Crystal  Space group  Method  Imaginary part of the dielectric constant due to interband transitions at 0.5 eV  Imaginary part of the dielectric constant due to interband transitions at 0.75 eV  Imaginary part of the dielectric constant due to interband transitions at 1 eV  Imaginary part of the dielectric constant due to interband transitions at 1.25 eV  Imaginary part of the dielectric constant due to interband transitions at 1.5 eV  Imaginary part of the dielectric constant due to interband transitions at 2 eV
ZnAu₆Mg₂  P4₂/mnm  r²SCAN  170  101  54  29  18  9.7